* HfZrO₄ (space group Pc), oxygen divacancy, on the O site with 2 Hf + 2 Zr neighbours at a mean 2.19 Å and the O site with 2 Hf + 2 Zr neighbours at a mean 2.19 Å, net spin 1 μB at charge +1 and 0 μB at charge 0, in a metastable form at charge +1: DFT (r2SCAN) (remark: such values missed their lab check) free-to-bound emission linewidth at 0 K (electron capture in charge state +1) 0.43 eV
* HfO2 (space group Pca21), Ti on Hf's site next to interstitial H, charge -3, spin 1, about C1 symmetry, nucleus: Hf with 7 O at 2.06 to 2.23 Å, 3.37 Å from the atom with the most spin: r2SCAN on HSE06 geometries (remark: hardly checked against measurements for such a metal; the electron may be partly the host's own; the isotropic part lacks core polarization) isotropic hyperfine coupling constant of ¹⁷⁷Hf 2.21 MHz, dipolar ¹⁷⁷Hf hyperfine coupling constant T (A∥ = a_iso + 2T) 0.15 MHz
* a-In–Ga–Zn–O with cation ratio In:Ga:Zn = 2:3:1, O atom (bonded to 1 In and 2 Ga; to 2 In and 2 Ga without the defect; 2.19 Å from the defect) at an O vacancy holding two H (charge 0; as two H on metals; the missing O was bonded to 2 In and 2 Ga; nearest metals Ga at 2.2 Å, In at 2.3 Å, In at 2.4 Å, Ga at 2.5 Å and In at 3.4 Å): DFT (r2SCAN) (remark: such values missed their lab check; a learned potential made the glass) ¹⁷O quadrupole coupling C_Q (eQV_zz/h) 5.77 MHz, quadrupolar asymmetry parameter ηQ 0.38
* gallium zinc oxide (amorphous, 5 Ga per 1 Zn), O atom (bonded to 2 Ga and 1 Zn; 3.49 Å from the defect) at interstitial H (charge -1; as a hydroxyl; nearest metals Ga at 2.3 Å, Ga at 2.6 Å, Ga at 2.7 Å, Zn at 3.0 Å and Ga at 3.2 Å): DFT (r2SCAN) (remark: such values missed their lab check; a learned potential made the glass; metals trap two of the electrons; includes a lasting rearrangement of the glass) ¹⁷O quadrupole coupling C_Q (eQV_zz/h) 4.70 MHz, quadrupolar asymmetry parameter ηQ 0.70
* c-[CH₂CH₂CHCHCH₂CHCHCH]* + O* → c-[CH₂CHCHCH₂CHCHCHCH]* + OH* on Rh(100): optB88-vdW//rev-vdW-DF2 (remark: the same calculation in rev-vdW-DF2 missed its lab check) activation barrier with respect to the separately adsorbed reactants 0.84 eV
* anion-substituted WZ Al₀.₆₇Sc₀.₃₃N ([P] = 2.08% of anions), stress-free, one quasi-random Al32Sc16PN47 cell, lowest unconstrained path found for polarization reversal in 48 formula units: DFT-LDA (remark: not checked against measurements) ferroelectric switching barrier 55.6 meV per formula unit
* NH₂/OH/NH-terminated a-Si₂N₂O (1.7, 3.4 and 3.4 groups/nm², respectively), etch step (*N)(*O)2SiF + HCl(g) → (*N)(*O)SiClF + *OH (HCl breaking the Si-O back bond), at the Si that starts bonded to F at 1.59, O at 1.62, O at 1.62 and N at 1.70 Å, whose 1.62 Å bond breaks, 1.18 nm² cell: r2SCAN+rVV10 (remark: one patch of a glass that a learned potential made; one site of one small amorphous model; the surface is metastable, as it has a lower form; so low a frequency is only rough) lower bound on the imaginary frequency of the transition state 84 cm-1
* gaseous La(NH2)(OiPr)2⁺, doublet, cation of: amidodiisopropoxolanthanum: ωB97X-D3(BJ) Hirshfeld partial charge on lanthanum 1.15 e, Hirshfeld charge of the amido ligand 0.25 e, Hirshfeld charge on each isopropoxo ligand -0.20 e, La Hirshfeld spin population 0.02, Hirshfeld spin on NH2 0.95, Hirshfeld spin population on each isopropoxo ligand 0.02
* an intermediate of the gas-phase ligand exchange Mo(N(CH3)2)4 + AlH3 → MoH(N(CH3)2)3 + AlH2(N(CH3)2), singlet, with both the old and the new bonds: ωB97X-V length of the additional Mo-Al bond between the two reactants 2.88 Å, Mayer bond order of the additional Mo–Al bond between the two reactants 0.21, q_Hirshfeld (first reactant fragment) 0.19 e
* zircon-type ZrSiO₄, P on the Si site adjacent to Al on the Si site, charge +1, spin 1/2, about Cs symmetry, nucleus: Si with 4 O at 1.62 to 1.63 Å, 3.54 Å from the atom with the most spin, mean of 2 alike: r2SCAN on HSE06 geometries site spin magnetisation (Voronoi-cell integration) -0.001 electrons
* GaN(10-10), with one F on each top Ga and one H on each top N, etch step *Ga + *NH + HCl(g) + H2O(g) → *Ga-Cl + *NH-H + H2O(g) (HCl splitting its H-Cl bond over Ga and NH, with H2O as the proton's relay), 0.99 nm² cell: HSE06-D3(BJ)//r2SCAN+rVV10 calculated HOMO–LUMO gap of the thin slab before the step, including surface states 3.85 eV, E_HOMO − E_vac of the slab before reaction -8.71 eV, slab LUMO energy vs. vacuum before the reaction step -4.86 eV, calculated HOMO–LUMO gap of the thin slab at the transition state, including surface states 3.86 eV
* O-site F in amorphous In-Ga mixed oxide ([In]:[Ga] = 2:1), at an O site originally bonded to In at 2.12 Å, In at 2.15 Å, In at 2.24 Å, In at 2.26 Å, Fermi level at the conduction band minimum, against ½F2 and ½O2: DFT (r2SCAN) (remark: a learned potential made the glass; not checked against measurements; one site in one model; it settled at another place or with other bonds; includes a lasting rearrangement of the glass) formation energy of the defect in the +1 charge state -1.79 eV
* diamond cubic Si (space group Fd3̄m), Se substitutional adjacent to a Pt substitutional, charge +1, spin 1/2, about C1 symmetry, nucleus: Si with 1 Pt at 2.32 Å and 3 Si at 2.33 to 2.41 Å, 2.32 Å from the atom with the most spin: PBEsol on HSE06 geometries (remark: sensitive to the k-mesh; rough, as it's sensitive to the k-mesh; the isotropic part lacks core polarization) ²⁹Si Fermi contact term -25.3 MHz, anisotropic part b of the silicon-29 hyperfine interaction (where A∥ = a + 2b) -5.24 MHz
* decomposition of adsorbed SiFCH₃ to adsorbed CH₃ and adsorbed SiF on Si/Ti-terminated Ti₅Si₃(0001): harmonic transition-state theory on optB88-vdW//rev-vdW-DF2 (remark: the same calculation in rev-vdW-DF2 missed its lab check on barriers; the program warned about an electronic state) log10 kf(200 °C) in s⁻¹ -0.6, log10 kf(300 °C) in s⁻¹ 2.0, log10 kf(400 °C) in s⁻¹ 3.8, log10 of the reverse rate coefficient in s⁻¹ per surface site at 300 °C, for unit coverages of the reacting species 0.1
* bare Cu(100) slab, C atom (bonded to 3 H and N; one of 6 alike) of intact adsorbed HfCp(NMe2)3, coverage 0.99 per nm²: r2SCAN on r2SCAN+rVV10 geometries initial-state Bader charge of C (no core hole) 0.28 e, atoms-in-molecules (AIM) charge on C with the core vacancy present and its charge counted -0.80 e, Bader electrons gained by the adsorbate upon core-hole creation (overestimates the charge transfer) 0.56, max–min spread in initial-state C 1s chemical shifts among like atoms 0.12 eV
* SiC (space group P6₃mc), N_Si at the Si core of the basal-plane 90° Shockley partial dislocation, 4H polytype, Burgers vector 1/3⟨1-100⟩, line along ⟨11-20⟩, glide plane (0001), core structure: glide set, with the double-period reconstruction, one defect per 12.3 Å of line: DFT (r2SCAN) shortest interatomic distance from N in the bulk crystal (charge state +1) 1.67 Å, q_Löwdin(N), bulk, defect charge +1 0.05 e
* the aqueous cleavage of the Nb-O bond of NbO(OH)2-ONbO(OH)2 (a cluster model of Nb2O5) by HF with H3O⁺, 3 further explicit waters, etchant at 1 mol/L, its parts already together, an alternative to the lowest path found, a path on which the metal first binds the new group: ωB97M-V/SMD//B3LYP-D4 (remark: this method missed its lab check; rough, as a constrained structure stands in for a saddle; a structure keeps a stray imaginary mode; the metal has fewer neighbors than in many solids, so may react far more easily than its film; the metal may hold too few waters; ωB97M-V's barriers on metals are below measured ones; forms with a further bridge, which can be much lower, were left out) ΔG‡(25 °C, largest rise from reactants or any earlier minimum) 41.5 kJ mol⁻¹
* hexagonal La2O3 (space group P-3m1), Ge on La's site next to a vacancy of La, charge -1, spin 1/2, about C1 symmetry, nucleus: La with 7 O at 2.33 to 2.73 Å, 2.59 Å from the atom with the most spin: DD-PBE0 on HSE06 geometries (remark: this charge is never the stable one) site spin magnetisation (Voronoi-cell integration) 0.011 electrons
* zinc-blende ZnSe (space group F4̄3m), Al on the Zn site, charge +1, atom: Se with 1 Al at 2.41 Å and 3 Zn at 2.51 Å, 2.4 Å from the defect: r2SCAN ΔSCF (remark: such values missed their lab check, which had only other elements) Se 3d core-level shift relative to the perfect crystal 0.69 eV, initial-state component of the selenium 3d XPS chemical shift, referenced to the defect-free host 0.65 eV, ΔEB(Se 3d) due to final-state effects (vs. the pristine host) 0.04 eV
* zero-bias MIM junction of FE Hf₀.₅Zr₀.₅O₂(001) (Pca2_1) with W(110) on both sides, 8 cation planes thick, ordered alloy, bcc W strained to fit the film, single domain, polarization counted from cubic fluorite, with Ge in place of all the outermost cations at its top interface, polarized away from the top interface: RPBE on r2SCAN+rVV10 geometries (remark: the same calculation in HSE06 missed its lab check; an interface reacted) electron SBH at the interface on the tail side of the polarization vector 2.45 eV, EC − EF at the interface that the polarisation points towards 1.83 eV, hole barrier height for polarization directed away from the interface 1.74 eV, hole barrier Φh at the interface with positive bound polarization charge 2.36 eV
* oxidation of the Ge–Si bond in the SiGe cluster model Ge(SiH₃)(OH)₂-SiH₃ by H₂O₂ in aqueous solution, 6 further explicit waters, etchant at 1 mol/L, multistep oxidation: r2SCAN-D4/SMD//B3LYP-D4 (remark: this method missed its lab check; no saddle was found, so a constrained structure stands in for it) G(TS3, Ge-Si breaking) − ΣG(isolated reactants) at 25 °C 59.0 kJ mol⁻¹
* Pb₂ZrTiO₆ (space group R3m), As on the O site, on the 9b site with 1 Zr + 1 Ti + 1 Pb neighbours at a mean 2.19 Å: r2SCAN with HSE06 band edges (remark: a further charge may be stable; this method missed its lab check) highest stable charge q 7 e
* gas-phase reaction MoH₃Cl₂ + H₂ → MoH₄Cl + HCl: ωB97X-D3(BJ) first reactant's reacting Mo–Cl bond length 2.22 Å, MBO(Mo–Cl) for the reacting bond in the first reactant 1.10, Hirshfeld stockholder charge of the first reactant's molybdenum atom 0.53 e, d(H–H) of the reacting bond in the second reactant 0.76 Å, order of the reacting hydrogen-hydrogen bond in the second reactant from Mayer analysis 1.00
* C (space group Fd-3m), Be on C's site next to Sn on C's site, in its lowest form at each charge: DFT (r2SCAN) ΔV_rel (q = +1, EF = EV) 15.8 Å³, relaxation volume in charge state +1 with the Fermi level at the conduction band minimum 16.6 Å³, lower bound over defect orientations of the formation energy change per unit tensile biaxial strain in the (001) plane, charge +1, Fermi level at VBM -822 meV/%, maximum dE_f/dε over defect orientations for biaxial tensile strain in the (001) plane, q = +1, EF at the VBM -779 meV/%, minimum ∂E_form/∂ε over orientations, uniaxial tension along [110] with lateral relaxation, charge state +1, Fermi level at Ev -540 meV/%, upper limit over orientations of the formation energy vs. tensile strain slope, uniaxial stress along [110], charge +1, Fermi energy at the valence band edge -271 meV/%